Simulation summary

DFT (PBEsol) run on HfTa2Mn3 (space group P4/mmm) finished: bulk modulus = 226 GPa
SevenNet-0 (machine-learned potential) run on Co4Ga3Al (space group P4/mmm, tetragonal) finished: bulk modulus = 192 GPa
DFT (PBEsol) run on La2Zr2O5Te2 (space group I4/mmm, tetragonal) finished: bulk modulus = 79 GPa
hybrid DFT (HSE06) run on Ti4NiPt3Ge4 (space group P-43m, cubic) finished: bulk modulus = 171 GPa
DFT (PBEsol) run on Ag3Cu2 (space group P4/nmm) finished: bulk modulus = 132 GPa
SevenNet-0 (machine-learned potential) run on Sr2Ni2SnGe3 (space group Cm, monoclinic) finished: bulk modulus = 65 GPa
SevenNet-0 (machine-learned potential) run on Sc2AsPO6 (space group R3m, rhombohedral) finished: bulk modulus = 67 GPa
DFT (PBEsol) run on AgZn2Ga (space group R3m, rhombohedral) finished: bulk modulus = 89 GPa